LaPdSi (lanthanum palladium silicide) [P2_13], Ba_La, doped with 12.5% barium by optB88-vdW -> N(E) within ~0.4 eV of E_F 0.568 states/eV per atom
intermetallic FePt2Mn [Cmmm] by PBEsol -> v_L (polycrystal) 4.518 km/s, v_t (polycrystal) 2.449 km/s, Debye characteristic temperature from elastic data 341.0 K